Calculations on a surface Si atom (bonded to 4 Ni, and to O of the adsorbate; 0.1 Å above the adsorbate-free surface's top heavy atom) beside intact adsorbed W(CO)6 on bare Pnma-NiSi(010) (shortest cell edge along b) (coverage 0.89 per nm²) with RPBE ΔSCF on r2SCAN+rVV10 geometries (remark: its lab check passed, but had no case like this; the thin slab distorts; the surface is metastable, as it has a lower form; a bond of the surface opens) yield a Si 2p3/2 binding energy (referenced to the Fermi level, calibrated to one measured line) of 99.80 eV and a Si 2p3/2 binding energy shift relative to the substrate peak of 0.12 eV.

Calculations on a single Bi atom adsorbed on Ti(0001) (unreacted with the surface) with r2SCAN+rVV10 (remark: this method missed its lab check; the slab's magnetism may be an artefact) yield a binding energy relative to the free atom (positive = bound) of 4.09 eV.

With PBE0-D3(BJ), we obtain for gaseous [GaMe2Cl]2 a dipole moment of 0.01 D, an orbital energy of the HOMO of -7.68 eV, a calculated HOMO-LUMO energy gap of 7.24 eV, a ZPE correction to the electronic energy of 387.3 kJ/mol, a molar entropy under standard conditions of pressure, 298 K of 531 J/(mol K) and a strongest infrared absorption peak, harmonic wavenumber of 778 cm^-1.

Calculations on wurtzite-type AlN with erbium substituted on 4.17% of the cation sites (stress-free, one quasi-random Al46Er2N48 cell) with LDA (remark: not checked against measurements) yield an a of 3.115 Å and a lattice parameter c of 4.969 Å.

Calculations on a surface O atom (bonded to Si, and to B of the adsorbate; 0.3 Å below the adsorbate-free surface's top heavy atom) beside the adsorbed product of the step O-BCl2* + H2O → O-BCl(OH)* + HCl (earlier: BCl3 binds at O-H and loses Cl as HCl) on (101)-oriented α-cristobalite SiO2 with a single-silanol surface concentration of 4.9 × 10¹⁴ cm⁻² (coverage 0.61 per nm²) with PBEsol ΔSCF on r2SCAN+rVV10 geometries (remark: its lab check passed, but had no case like this; the product may have lower forms) yield an O 1s core-electron binding energy (CEBE) from the adsorbate-free substrate's vacuum level on a scale anchored to one measured line of 538.43 eV and an O 1s binding energy shift relative to the substrate peak of 0.49 eV.

With RPBE on r2SCAN+rVV10 geometries, we obtain for a shorted capacitor of polar (Pca21) Hf0.5Zr0.5O2 (001) between W(110) electrodes (8 cation planes thick, ordered alloy, bcc W strained to fit the film, abrupt single-domain model, polarization counted from cubic fluorite, with 1/2 O added for each outermost cation at its top interface) (remark: not checked against measurements) an average electron barrier of the two contacts, poled up minus poled down of -0.29 eV and an energy asymmetry between the polar states, E(Pup) − E(P_down) of 0.03 J/m2.

With CCSD(T)//PBE0-D3(BJ), we obtain for the gas-phase reaction Hf(NH2)2(NMe2)2 → Hf(NH2)2(NMe2) + NMe2 (remark: not checked against measurements) a bond dissociation enthalpy, ΔH_298 of 393.2 kJ/mol.

Calculations on a C dangling bond (backed by three Si, a C adatom over a second-layer C) near the interface of SiO2 on the polar faces of 4H-SiC (0.4 Å into the amorphous SiO2 from interface 1, the Si face, (0001), of 4H-SiC against SiO2) with r²SCAN (remark: one site in one model; the same calculation in HSE06 missed its lab check) yield a thermodynamic transition level ε(+1/0) relative to the 4H-SiC valence band maximum of 2.00 eV.

With harmonic transition-state theory on optB88-vdW//rev-vdW-DF2, we obtain for the reaction AlH2(acac)* → AlH(acac)* + H* on Ni(111) (acac: acetylacetonate) (remark: the same calculation in rev-vdW-DF2 missed its lab check on barriers; a bond is so stretched that an adsorbate may be little more than its pieces; a pose with a barely broken bond is lower) a log10 kf(200 °C) in s⁻¹ of 12.9, a log10 kf(300 °C) in s⁻¹ of 12.9 and a log10 kf(400 °C) in s⁻¹ of 12.9.

With rev-vdW-DF2, we obtain for the band of the antisymmetric B-H stretch of BH2 bonded to two Ge (one mode per cell) at the reacting site after the step BH3(g) → BH2* + H* (at the two atoms of one dimer (bare Ge and bare Ge)) on clean Si(001)-2×1 (2.4 nm² cell) (remark: the product may have lower forms) a ν̃_harm of 2549 cm^-1.

With r2SCAN-D4//ωB97X-D3(BJ), we obtain for the loss of CF3 from Si(CF3)Cl to give SiCl in the gas phase (remark: not checked against measurements) a BDE(0 K) of 2.68 eV.

With LAK on r2SCAN geometries, we obtain for an H atom (neighbours Zn at 1.68 Å (which has 2 O), In at 1.90 Å (4 O); nearest O at 2.78 and 2.80 Å) at an O vacancy holding one H (charge 0; as H on metal; the missing O was bonded to 1 In and 2 Zn; nearest metals Zn at 1.9 Å, In at 2.4 Å, Zn at 2.9 Å, Ga at 3.1 Å and Ga at 3.4 Å) in low-density amorphous structure of InGaZnO4 at 5.24 grams per cubic centimetre (remark: a learned potential made the glass; the structure isn't a minimum in HSE06; this form is never the stable one in HSE06) a s contribution to the local spin moment in the PAW sphere of 0.011 electrons.